At the DFT (LDA) level, Ba6N2BiAs [Fm-3m, cubic] (remark: doubtful: it includes the strain energy of another functional's geometry) shows a mixing enthalpy with respect to Pm-3m Ba3NBi and Pm-3m Ba3NAs of 5.627 meV per atom.